crystal, space group, system, functional, density of states within about 0.4 eV of the Fermi level [states/eV per atom]
Pd₂Ni₃GeSi₃, Amm2, "neutral Ge vacancy (VGe), 36-atom cell", HSE, 0.279
La3Pt4, R-3, -, HSE, 0.419
orthorhombic LaTiO₃, Pnma, -, HSE, 0.342
Ag₂Al, Cm, "neutral Ag vacancy (VAg) (site 1 of 4), 36-atom cell", r2SCAN+SOC, 0.268
ScHfN₂, P4/mmm, -, mBEEF, 0.216
BaCu₂Si, Pmmn, "neutral native Si interstitial (Siᵢ), 32-atom cell", r2SCAN+D3(BJ)+SOC, 0.418
AgInSeTe, R3m, "As atom occupying a Te lattice site (AsTe), 1 in 7", vdW-DF-cx, 0.279
CoAsS, Pmn2₁, "O atom occupying a S lattice site (OS), 1 in 8", GGA-PBEsol, 0.160